At the DFT-PBEsol level, the band of the O-H stretch of OH bonded to Zn (one mode per cell) at the reacting site before the step Zn-O-H* + Hf(NMe2)4 → Zn-O-Hf(NMe2)3* + HNMe2 (earlier: ZnMe2 binds at O-H and loses Me as CH4, then H2O replaces the grafted group's Me with OH, releasing CH4) on α-cristobalite SiO$_{2}$(101) slab bearing 4.9 single silanols (≡Si-OH) per square nanometer of surface (1.6 nm² cell) (remark: not checked against measurements; rough, from few k-points) shows an infrared intensity (per cell, summed over both in-plane directions) of 51 km/mol.

At the DFT-PBEsol level, the band of the C-H stretch of CH bonded to two C (5 modes per cell) at the reacting site after the step Si-H* + SiPh(OMe)3 → Si-SiPh(OMe)2* + MeOH on H-saturated Si(100)-2×1 (two H per dimer, one on each Si) (1.2 nm² cell) (remark: not checked against measurements; the product may have lower forms; rough, from few k-points) shows an infrared intensity (per cell, summed over both in-plane directions) of 29 km/mol.